First-principles data

Q: What does DFT-LDA give for wurtzite AlN with 8.33% Ca and 8.33% Ti on the cation sublattice ((0001) film at 0% biaxial strain, one quasi-random Al40Ca4Ti4N48 cell, uniform polarization reversal through the layered hexagonal structure) (remark: the same calculation in r2SCAN+rVV10 missed its lab check; real films switch at far lower fields)?
A: The E_c,int from the path's maximum slope, forward direction is 29.9 MV/cm and the intrinsic coercive field from the maximum slope of the switching path, backward is 28.7 MV/cm.

Task: estimate the r²SCAN result for a Zn atom (bonded to 5 O; to 4 O without the defect; 3.43 Å from the defect) at an O vacancy with one H 2.2 Å away (charge -1; as H on metal; the missing O was bonded to 1 In and 2 Ga; the metals nearest to the vacant site are Ga at 1.0 Å, Ga at 1.8 Å, In at 2.7 Å, In at 3.0 Å and Zn at 3.4 Å) in amorphous In-Ga-Zn oxide (In:Ga:Zn = 2:1:1) (remark: such values missed their lab check; a learned potential made the glass; metals trap two of the electrons, and in HSE06 such forms are almost never as stable as charge +1).
Answer: ⁶⁷Zn NMR quadrupolar coupling parameter C_Q -28.6 MHz and quadrupolar asymmetry 0.89

Q: What does r2SCAN on HSE06 geometries give for a pair made of a magnesium dopant on a gallium site and a hydrogen interstitial in zincblende GaAs (charge -1, spin 1/2, about Cs symmetry, nucleus: Ga with 4 As at 2.41 to 2.47 Å, 4.86 Å from the atom with the most spin) (remark: this charge is never the stable one; not fully relaxed)?
A: The local spin population from Voronoi analysis is 0.029 electrons.

Task: estimate the r2SCAN with a full core hole result for an O atom (neighbours Ga at 1.83 Å (which has 4 O), Ga at 1.97 Å (5 O), In at 2.16 Å (5 O); 3.82 Å from the defect) at an O vacancy (charge 0; the missing O was bonded to 1 Ga and 2 Zn; nearest metals Zn at 1.5 Å, Ga at 1.7 Å, Zn at 1.9 Å, Ga at 3.2 Å and In at 3.6 Å) in amorphous In-Ga-Zn-O (In:Ga:Zn = 1:4:1) (1 eV broadening, energy scale calibrated to ZnO's measured peak) (remark: such values missed their lab check; a learned potential made the glass; includes a lasting rearrangement of the glass).
Answer: oxygen K-edge XAS onset (0.25 Mb cross-section threshold) 532.17 eV, E_centroid (O K-edge XAS, 528–548 eV) 538.55 eV, oxygen K-edge absorption peak energy (1st of 3 peaks) 534.7 eV, E_peak (O K-edge XAS, 2nd of 3 peaks) 536.0 eV and oxygen K-edge NEXAFS peak position (3rd peak out of 3) 539.0 eV